First-principles data

Crystal; Symmetry; Method; E_f [eV atom⁻¹]
LaO(O2); Cmcm; r²SCANh; -2.3